Ca₂O₆RuY [C2/m] was studied in HSE06 (remark: not the ground state), where its volume equals 13 Å³ per atom.
BeIn2SiN4 [I-42m] was studied in PET-OMat-S (machine-learned potential), where its elastic constant C44 equals 113.0 GPa, its Poisson's ratio (Hill average) equals 0.262, its longitudinal speed of sound in a polycrystal equals 6.936 km/s, its transverse speed of sound in a polycrystal equals 3.940 km/s and its elastic Debye temperature equals 570.5 K.
Co₄NiPt₄ [I4/mmm] was studied in HSE06, where its net moment equals 1.2 μB per atom.
Within PET-OMat-S (machine-learned potential), FeP₂PdSr [F222] is found to have an energy of formation of -0.7 eV per atom.
Nb2ZrSeTe5 [P3m1] (-2.4% biaxial strain in the (0001) plane) was studied in r2SCAN+D3(BJ), where its volume equals 26 Å³ per atom.
NbPt₃ [P2₁/m] (at 10 GPa) was studied in LDA, where its calculated band gap equals 0.0 eV.
Within HSE06, CaNi₂O₄Sb₂Se₂ [I4/mmm] (+2.4% uniaxial strain along [110]) is found to have a calculated band gap of 0.0 eV.
Be2HgSe3 [Cc] was studied in HSE06, where its calculated band gap equals 2.6 eV.
CO2 [P42/mnm] (started as P42/mnm) was studied in HSE06 (remark: doubtful: it includes the strain energy of another functional's geometry), where its energy relative to the R-3c structure equals -1.98 meV/atom.
Co4AgCu [Amm2] was studied in r2SCAN+rVV10, where its density of states within about 0.2 eV of the Fermi level equals 0.651 states/eV per atom, its spin polarisation near the Fermi level equals -58.41 % and its largest spin moment on one atom equals 2.023 μB.
Within r2SCAN, AlCu₂InO₄ [P2/m] (+1% biaxial strain in the (100) plane, other dimensions held) is found to have a mean electron mass of 0.55 electron masses.
Within SevenNet-0 (machine-learned potential), B₂In₂TiV₃ [P3m1] is found to have a lowest optical phonon at the zone centre (negative if imaginary) of 55.02 cm⁻¹.
Heusler AlNi₂V was studied in RPA@PBEsol (remark: doubtful: it includes the strain energy of another functional's geometry), where its energy of formation equals -0.4 eV per atom.
Within SevenNet-0 (machine-learned potential), GeInTe₂ [P4/mmm] is found to have a lowest optical phonon at the zone centre (negative if imaginary) of -66.26 cm⁻¹.
Kr [Fm3̄m] (at 4 GPa) was studied in HSE06+D3 (remark: doubtful), where its hole mass (harmonic mean over directions) equals 1.159 m_e.
FeMnNi₃Pt₃ [C2/m] was studied in r2SCAN, where its density of states within about 0.2 eV of the Fermi level equals 0.475 states/eV per atom, its spin polarisation near the Fermi level equals -31.07 %, its shear modulus (Hill average) equals 103.0 GPa, its Young's modulus (Hill average) equals 266.1 GPa, its largest spin moment on one atom equals 3.908 μB and its Poisson's ratio (Hill average) equals 0.291.
SiSe3 [P21/m] was studied in LDA (remark: without LO-TO splitting), where its top optical phonon equals 442 cm⁻¹.
O₂Sn [I4̄2d] was studied in DD-RSH-CAM, where its calculated smallest direct gap equals 6.690 eV. Experimentally, O2Sn (P42/mnm) has a band gap of 3.6 eV (n-type).
Within PBEsol, Ge₃O₄ [Pbam] (+3.38% shear strain between [100] and [010]) is found to have an energy relative to the unstrained cell of 2.459 meV/atom and a shear stress of 1.813 GPa.
Hg2Zn3Se5 [R3m] was studied in SevenNet-0 (machine-learned potential), where its shear modulus (Hill average) equals 14.70 GPa, its Young's modulus (Hill average) equals 40.10 GPa, its elastic constant C11 equals 70.72 GPa, its elastic constant C12 equals 38.34 GPa, its elastic constant C13 equals 34.37 GPa and its elastic constant C33 equals 89.18 GPa.
Within r2SCAN, Ag₂CdPd₄ [Immm] is found to have a volume of 16 Å³ per atom.
Within PET-OMat-S (machine-learned potential), Ag3PS4 [I-42m] is found to have a shear modulus (Hill average) of 14.58 GPa, a Young's modulus (Hill average) of 40.03 GPa, an elastic constant C11 of 68.14 GPa, an elastic constant C12 of 46.82 GPa, an elastic constant C13 of 44.68 GPa and an elastic constant C33 of 65.11 GPa.
Within LDA, La₄P₂SSb [P2/m] is found to have a volume of 28 Å³ per atom.
AlBa₂P₂ [Cmc2₁] was studied in PET-OMat-S (machine-learned potential), where its shear modulus (Hill average) equals 18.75 GPa, its Young's modulus (Hill average) equals 47.39 GPa, its Poisson's ratio (Hill average) equals 0.264, its longitudinal speed of sound in a polycrystal equals 3.869 km/s, its transverse speed of sound in a polycrystal equals 2.191 km/s and its elastic Debye temperature equals 231.1 K.